a constant relaxation time in r2SCAN with spin-orbit coupling gives CaSiH6 (space group R-3m) (temperature: 600, doping: 21) a Seebeck coefficient with 10²¹ holes per cm³ at 600 K from the bands alone of 148 μV/K.